Formula, System, Method, Remark, Result
"SiMe4 adsorbed on TiN(111), with a full layer of O in the places of the next N, and H on one O in three", "coverage 1.08 × 10¹⁴ cm⁻², molecular state", r2SCAN+rVV10, an idealized termination, energy cost of deforming the surface to its adsorbed geometry 0.00 eV; adsorbate deformation energy 0.05 eV; adsorbate-surface interaction energy relative to the deformed fragments -0.57 eV; nonlocal correlation contribution to the adsorption energy (dispersion) -0.35 eV
clean (10-10) facet of AlN, "ordered monolayer of the thiol C18H38S (R-SH → RS* + H*, R = octadecyl, H* on a surface anion), 2.59 molecules/nm², 2 per cell", optB88-vdW on rev-vdW-DF2 geometries, not checked against measurements, "average reaction energy per adsorbate (uncoated surface and gas as reference, negative = favourable) -5.08 eV"
polar orthorhombic (Pca21) HfO2 with La on 6.25% of the cation sites and Ta on 6.25% of the cation sites, "stress-free, one Hf28La2Ta2O64 SQS, homogeneous ferroelectric reversal along the tetragonal-mediated path", HSE06 on r2SCAN+rVV10 geometries, not checked against measurements, ferroelectric switching energy barrier 53.3 meV per formula unit
a single In adatom on bare InAs(110), -, transition-state theory on PBEsol with r2SCAN+rVV10's prefactor, the same calculation in r2SCAN+rVV10 missed its lab check on barriers, jump rate per path in the next-easiest direction after the easiest at 25 °C 44 s⁻¹; jump rate per path in the next-easiest direction after the easiest at 100 °C 5800 s⁻¹; jump rate per path in the next-easiest direction after the easiest at 250 °C 1.5e+06 s⁻¹; jump rate per path in the next-easiest direction after the easiest at 400 °C 3.3e+07 s⁻¹
first transition state for cleavage of the Si-N bond in the silicon nitride cluster model Si(NHSiH3)2F-NHSiH3 by aqueous OH⁻, "3 further explicit waters, etchant at 1 mol/L, associative path; at this point: Si-O forms and H transfer", ωB97M-V/SMD//B3LYP-D4, -, Si–N(leaving group) Wiberg bond index 0.78; IAO partial charge of the central Si 1.79 e; partial charge on the leaving nitrogen from intrinsic atomic orbital analysis -1.18 e; Wiberg bond index of the forming Si–O bond 0.20
a-TiO2 (4.1 OH/nm²), "reaction O-H* + Ru(EtCp)2 → O-Ru(EtCp)* + EtCpH (Ru(EtCp)2 = bis(ethylcyclopentadienyl)ruthenium) at a full inhibitor layer of pyridine (bound by pyridine + H* → C5H6N*; 1.4 per nm²), less one molecule per cell,, 1.46 nm² supercell, gas pressure 10 Pa", transition-state theory on r2SCAN+rVV10, not checked against measurements; one patch of a glass that a learned potential made; with estimated vibrations, "log10 of the net rate per site in s⁻¹ at 150 °C, ignoring competing reactions -11.0; log10 of the net rate per site in s⁻¹ at 250 °C, ignoring competing reactions -9.2; log10 of the net rate per site in s⁻¹ at 350 °C, ignoring competing reactions -7.9"
a 2-atom Ir cluster on Cu(111), "lowest form found, unreacted with the surface", r2SCAN+rVV10, this method missed its lab check, "−E_form per atom of the adsorbed cluster, relative to isolated adatoms (positive = stable) 0.86 eV; detachment energy of one atom to an isolated adatom 1.72 eV; formation energy per atom with respect to bulk metal 2.53 eV; binding energy per atom relative to free atoms (positive = bound) 5.05 eV"
alpha-quartz silicon(IV) oxide, "substitutional Ge impurity at the Si site paired with a substitutional P impurity at the Si site, charge 0, spin 1/2, about C1 symmetry, nucleus: O with 1 Si at 1.60 Å and 1 Ge at 1.78 Å, 1.78 Å from the atom with the most spin, the higher in isotropic coupling's size of 2 such", DD-PBE0 on HSE06 geometries, this charge is never the stable one, isotropic ¹⁷O hyperfine constant A_iso -76.0 MHz; ¹⁷O dipolar hyperfine coupling T (A∥ = a_iso + 2T) -5.51 MHz; ¹⁷O NQCC -6.39 MHz; Voronoi atomic spin population ρ 0.037 electrons
the reaction Ru(tmm)(CO)* → Ru(CO)* + tmm* on Ru(10-11), tmm: trimethylenemethane, optB88-vdW//rev-vdW-DF2, the same calculation in rev-vdW-DF2 missed its lab check; no saddle was found on the path, "top of the proposed energy profile, referenced to the adsorbed reactant 0.66 eV"
bare (110) face of GaAs, "N atom (bonded to 2 C and Si, and to Ga of the surface) of intact adsorbed SiMe3(NMe2), adsorbed at an areal density of 0.74/nm²", HSE06 ΔSCF on r2SCAN+rVV10 geometries, "its lab check passed, but had no case like this", "N 1s core-level binding energy (CLBE, from the surface's pre-adsorption vacuum level, aligned to one measured peak) 404.48 eV"
a-In-Zn-O (cation ratio In:Zn = 2:1), "O atom (bonded to 1 In and 3 Zn at 1.91 to 2.22 Å), defect-free, melt-quenched sample 1", HSE06 on r2SCAN geometries, such values missed their lab check; a learned potential made the glass, ¹⁷O C_Q 2.97 MHz
CHCHCHC adsorbed on Si-terminated ZrSi2(021) (axes c < a < b), -, r2SCAN+rVV10//rev-vdW-DF2, the same calculation in rev-vdW-DF2 missed its lab check, formation energy with CH4(g) and H2(g) as reference states 4.83 eV